Ra3In4O9 in R-3m, No. 166 | r2SCAN shifted to the HSE06 gap | refractive index for 589 nm light polarised normal to the c axis 2.09 | refractive index for 589 nm light polarised parallel to the c-axis 2.16
InGeTaS5 in P-1, No. 2 | r2SCAN shifted to the HSE06 gap | refractive index n (λ → ∞) 2.98 | high-frequency dielectric constant ε_∞ 8.88 | refractive index at 589 nm 3.46 | double refraction at long wavelengths 0.643 | refractive-index anisotropy at 589 nm 1.259 | direct absorption onset at α = 1 μm⁻¹ 1.31 eV
Cu4GaP10 in R3m, No. 160 | r2SCAN meta-GGA | zz component of the Ga electric-field-gradient tensor in its principal axis system -6.40 ×10²¹ V/m² | EFG asymmetry parameter η at the Ga site 0.00 | Ga NQCC (absolute value) 26.4 MHz | max. NQR freq. (Ga) 13.2 MHz
CuTiSn2S5 in Cmc2_1, No. 36 | r2SCAN+rVV10 | B_0 34 GPa
BiSb2As in R3m, No. 160 | r2SCAN+rVV10 | B_0 31 GPa
TiTaAlC in P-3m1 | r2SCAN meta-GGA | average imaginary part of the interband relative permittivity (800–2500 nm) 31
W3MoTe4Se4 in P3m1, No. 156 | r2SCAN+rVV10 | shear modulus μ 34.7 GPa | modulus of elasticity 83.3 GPa | Poisson's ratio 0.20 | calculated density 8.85 g/cm^3 | B 36.8 GPa | elastic anisotropy index Aᵁ 3.1
Mg3PtBi in P21/m | r2SCAN meta-GGA (remark: metallic, and in good metals electrons carry most of the heat) | Pugh's ratio B/G 2.82 | speed of longitudinal sound waves 3.19 km/s | transverse wave speed c_T 1.57 km/s | mean sound velocity v_m 1.76 km/s | θ_Debye 185 K | lower limit of lattice thermal conductivity 0.44 W m⁻¹ K⁻¹
C10H13AgO2S2 in P-1 | r2SCAN+rVV10 | NN H–C separation 1.08 Å | NN C–O separation 1.26 Å | shortest C–C distance 1.39 Å | NN C–S separation 1.80 Å | NN Ag–O separation 2.27 Å
TlTaO4 in P2/c, No. 13 | r2SCAN + SOC | energy separation of the spin-split valence bands 0.00 meV | spin-splitting parameter α of the valence band 0.00 eV Å | spin-orbit-induced spin splitting in the conduction band 0.00 meV | linear spin-splitting coefficient of the conduction band 0.00 eV Å
Mg2Au6ZnAl in P-1 | r2SCAN meta-GGA | Zn NQCC (absolute value) 15.0 MHz | max. NQR freq. (Zn) 4.10 MHz | zz component of the Al electric-field-gradient tensor in its principal axis system 2.11 ×10²¹ V/m² | EFG asymmetry parameter η at the Al site 0.83 | Al NQCC (absolute value) 7.48 MHz | max. NQR freq. (Al) 2.04 MHz
MgTiNiPt in F-43m, No. 216 | r2SCAN meta-GGA | DOS at the Fermi level (SOC included) 0.32 per eV per atom | atomisation energy per atom including spin-orbit effects 4.65 eV per atom